Within spin-polarized r2SCAN+rVV10 on geometries relaxed without spin, a shorted capacitor of tetragonal (P4mm) PbTiO3 (001) between MoO2-ended SrMoO3(001) electrodes (17 cation planes thick, ending in PbO, cubic perovskite SrMoO3 strained to fit the film, abrupt single-domain model) (remark: the same calculation in r2SCAN+rVV10 missed its lab check; sensitive to the k-mesh; carriers spilled into the film in r2SCAN+rVV10, so barriers and fields reflect a pinned band edge, not the interface; includes any change in the interface's bonding) is found to have an electron barrier change ΔΦn upon polarization switching (away from the electrode minus toward it) of 0.95 eV.

Within r2SCAN+rVV10, a wurtzite ZnO(0001) film sandwiched between two Pd(111) electrodes under short-circuit boundary conditions (single-domain film of 8 cation layers, abrupt interfaces, fcc-Pd coherently strained to the film) (remark: this method missed its lab check; sensitive to spin; a band edge is near the Fermi level in r2SCAN+rVV10, so carriers may spill into the film; includes any change in the interface's bonding) is found to have an electron barrier change ΔΦn upon polarization switching (away from the electrode minus toward it) of -0.12 eV, an n-type Schottky barrier shift for P away from the electrode relative to P toward it, rescaled to a thick ferroelectric layer of -0.12 eV and an effective screening length of -0.006 Å.

Within spin-polarized r2SCAN+rVV10 on geometries relaxed without spin, a NiAl(001)/KNbO₃(001)/NiAl(001) capacitor (P4mm film, Ni-terminated electrodes) under short-circuit boundary conditions (monodomain ferroelectric of 17 cation planes with KO terminations, CsCl-type NiAl epitaxially strained to it, atomically sharp interfaces) (remark: the same calculation in r2SCAN+rVV10 missed its lab check; a band edge is near the Fermi level in r2SCAN+rVV10, so carriers may spill into the film; includes any change in the interface's bonding) is found to have an electron barrier change ΔΦn upon polarization switching (away from the electrode minus toward it) of 0.87 eV.

Within r2SCAN+rVV10, the short-circuited CoSi₂/o-Hf₀.₅Zr₀.₅O₂/CoSi₂ heterostructure (polar Pca2_1 phase, Co-terminated electrodes, all layers (001)-oriented) (8 cation planes across the film, ordered alloy configuration, misfit taken up by straining the fluorite-type CoSi₂, abrupt single-domain approximation, P measured from cubic fluorite) (remark: this method missed its lab check; the electrode is strained by up to 5.1%; includes any change in the interface's bonding) is found to have an electron barrier change ΔΦn upon polarization switching (away from the electrode minus toward it) of -1.18 eV, an n-type Schottky barrier shift for P away from the electrode relative to P toward it, rescaled to a thick ferroelectric layer of -0.90 eV and an effective screening length of -0.073 Å.